DFT results

Q: What does HSE06 give for Nb6C2ON3 in Cm, No. 8 ((001) biaxial strain, ε = +2.4%)?
A: The volume is 12 Å³ per atom.

Task: estimate the SOGGA result for AuPdRhZr in Pmmm, No. 47 (uniaxial [010] strain of +0.8%).
Answer: volume 16 Å³ per atom